DFT results

Formula  Symmetry  Case  Method  Result  observed
zincblende SiGe  No. 216  -  GFN1-xTB (tight binding)  modulus of rigidity (Hill average) 39.08 GPa; Young's modulus (Voigt–Reuss–Hill average) 100.1 GPa; elastic tensor component C11 114.3 GPa; elastic tensor component C12 57.34 GPa; elastic tensor component C44 48.28 GPa  -
TlGaSeTe  No. 160  -  PET-OMAD-S+D3(BJ) (machine-learned potential)  modulus of rigidity (Hill average) 19.81 GPa; Young's modulus (Voigt–Reuss–Hill average) 50.36 GPa; elastic tensor component C11 67.57 GPa; elastic tensor component C12 25.42 GPa; elastic tensor component C13 20.29 GPa; elastic tensor component C33 63.67 GPa  -
Ga2Al4As3Sb3  No. 8  -  PET-OMAD-S (machine-learned potential)  modulus of rigidity (Hill average) 31.02 GPa; Young's modulus (Voigt–Reuss–Hill average) 78.54 GPa; isotropic Poisson ratio (VRH) 0.266; Vickers hardness (empirical model) 4.685 GPa; aggregate compressional wave velocity V_P 4.646 km/s; v_t (polycrystal) 2.624 km/s  -
CsI  P63/mmc  at 1 GPa  PBE  modulus of rigidity (Hill average) 3.86 GPa; Young's modulus (Voigt–Reuss–Hill average) 10.52 GPa; elastic tensor component C11 14.44 GPa; elastic tensor component C12 11.48 GPa; elastic tensor component C13 11.04 GPa  CsI (CsCl type, Pm-3m) at ambient pressure: shear modulus = 7.24 GPa (298 K, Hill average of measured single-crystal constants, ultrasonic pulse); CsI (cubic, Pm-3m) at ambient pressure: Young's modulus = 18 GPa (polycrystal, 293 K)
TaNbCN  No. 156  -  PET-OMAD-S (machine-learned potential)  modulus of rigidity (Hill average) 55.03 GPa; Young's modulus (Voigt–Reuss–Hill average) 153.1 GPa; elastic tensor component C11 311.3 GPa; elastic tensor component C12 189.5 GPa; elastic tensor component C13 195.3 GPa; elastic tensor component C33 335.5 GPa  -
GaAlO3  R32  on the lattice of InAlO3  r2SCAN  modulus of rigidity (Hill average) 63.76 GPa; Young's modulus (Voigt–Reuss–Hill average) 162.5 GPa; elastic tensor component C11 236.3 GPa; elastic tensor component C12 100.5 GPa; elastic tensor component C13 29.88 GPa  -
GaAlSb2  P-4m2  -  CHGNet 0.3.0 (machine-learned potential)  modulus of rigidity (Hill average) 5.64 GPa; Young's modulus (Voigt–Reuss–Hill average) 16.20 GPa; elastic tensor component C11 50.43 GPa; elastic tensor component C12 38.67 GPa; elastic tensor component C13 39.82 GPa; elastic tensor component C33 45.34 GPa  -
TaNbN2  Pmma  -  SevenNet-l3i5 (machine-learned potential)  modulus of rigidity (Hill average) 161.4 GPa; Young's modulus (Voigt–Reuss–Hill average) 415.3 GPa; isotropic Poisson ratio (VRH) 0.287; aggregate compressional wave velocity V_P 6.844 km/s; v_t (polycrystal) 3.742 km/s; Debye characteristic temperature from elastic data 560.8 K  -
IrRhNiAl3  No. 156  -  SevenNet-0 (machine-learned potential)  modulus of rigidity (Hill average) 24.33 GPa; Young's modulus (Voigt–Reuss–Hill average) 70.00 GPa; elastic tensor component C11 253.4 GPa; elastic tensor component C12 169.7 GPa; elastic tensor component C13 154.8 GPa; elastic tensor component C33 248.1 GPa  -
TiTaMoAl  No. 216  -  PET-OMat-S (machine-learned potential)  modulus of rigidity (Hill average) 40.39 GPa; Young's modulus (Voigt–Reuss–Hill average) 112.0 GPa; elastic tensor component C11 190.4 GPa; elastic tensor component C12 152.4 GPa; elastic tensor component C44 66.50 GPa; isotropic Poisson ratio (VRH) 0.387  -
marcasite-type RuAs2  Pnnm  -  r2SCAN  modulus of rigidity (Hill average) 118.5 GPa; Young's modulus (Voigt–Reuss–Hill average) 285.9 GPa; isotropic Poisson ratio (VRH) 0.206; aggregate compressional wave velocity V_P 6.235 km/s; v_t (polycrystal) 3.796 km/s  -
HfSiC2  P63mc  -  PET-OMAD-S (machine-learned potential)  modulus of rigidity (Hill average) 56.21 GPa; Young's modulus (Voigt–Reuss–Hill average) 151.4 GPa; elastic tensor component C11 270.9 GPa; elastic tensor component C12 107.4 GPa; elastic tensor component C13 103.0 GPa; elastic tensor component C33 320.1 GPa  -